1. β-Si3N4 [P63/m], interstitial Fe, neutral, 2 unpaired electrons: DFT-r2SCAN Fe–N interatomic distance (6 closest N neighbours) 2.47 Å